Simulation summary

According to EAM (force field), trigonal FeCo9Pt2 (P3m1, No. 156) has an average volume per atom of 11.7 Å^3/atom.